Calculated properties

| crystal | symmetry | theory | result |
|---|---|---|---|
| PbTiO4 | P-42_1m | r²SCAN | density 7.28 g/cm³; energy relative to competing phases 54 meV/atom; cohesive energy per atom 5.24 eV atom⁻¹ |
| Si: silicon with 2 N, 1 Si and 1 H added, in charge state +1, structure b602ec | - | PBEsol | energy relative to the initial configuration -1.95 eV |